Calculated properties

HSE06 on r2SCAN geometries gives an O atom (bonded to 1 In and 2 Zn at 1.91 to 2.11 Å) in reduced-density amorphous InGaZnO4 (ρ = 5.24 g cm⁻³) (no defects, quench #3) (remark: such values missed their lab check; a learned potential made the glass) a quadrupole coupling C_Q of ¹⁷O of 1.99 MHz.